First-principles data

| Crystal | System | Theory | Remark | Arrhenius activation energy for product desorption into the gas phase at 250 °C [eV] | Decadic logarithm of the rate constant for release of the gaseous product from the surface in s⁻¹ at 250 °C |
|---|---|---|---|---|---|
| methylated amorphous SiO2 (a model of SiOCH), with 2.8 Si-CH3 and 1.4 OH per nm², carrying the product of O-H* + Ru(dmbd)(CO)3 → O-Ru(CO)3(dmbd·H)* | reaction Ru(CO)3(dmbd·H)* + H2 → RuH(CO)3* + dmbd·H2, 1.45 nm² cell, gas at 10 Pa | transition-state theory on optB88-vdW//r²SCAN+rVV10 | not checked against measurements; one patch of a glass that a learned potential made; the slab may have a lower form | 0.87 | 8.9 |